DFT results

Crystal; Symmetry; Case; Method; Remark; Result
tungsten diarsenide; #36; uniaxial [001] strain of -1%; DFT (r2SCAN); -; "average DOS within approximately ±0.2 eV of the Fermi level 0.183 states/eV per atom; strain energy 1.235 meV/atom; longitudinal stress in uniaxial tension (+) or compression (−) -2.253 GPa"
V2WSi6; C222; -2% uniaxial strain along [001]; DFT (LDA); -; average DOS within approximately ±0.2 eV of the Fermi level 0.409 states/eV per atom
PtAu2Fe4; Cmmm; -; DFT (r2SCAN); -; "average DOS within approximately ±0.2 eV of the Fermi level 0.677 states/eV per atom; near-EF spin polarization -62.92 %; largest single-site spin moment (m_max) 2.924 μ_B"
Eu4MgSr; #123; -; DFT (PBEsol); doubtful: the average over energy may be far from the value at the Fermi level itself, and can even change the other way; "average DOS within approximately ±0.2 eV of the Fermi level 1.585 states/eV per atom; near-EF spin polarization 52.46 %"
full-Heusler AlCo2Mn; -; -1.6% biaxial strain parallel to (110); DFT (r2SCAN); -; "average DOS within approximately ±0.2 eV of the Fermi level 0.481 states/eV per atom; Fermi-surface average of vF 1.805 10⁵ m/s; near-EF spin polarization 54.79 %; largest single-site spin moment (m_max) 2.730 μ_B"
AuPd4Sb; #166; -; hybrid DFT (HSE06); -; average DOS within approximately ±0.2 eV of the Fermi level 0.277 states/eV per atom
HfSeTe3W; #6; -; DFT (PBEsol); -; average DOS within approximately ±0.2 eV of the Fermi level 0.572 states/eV per atom
Al3Ga2Lu3Ni; #189; in the Sc3NiGa2Al3 lattice; TM; -; average DOS within approximately ±0.2 eV of the Fermi level 0.261 states/eV per atom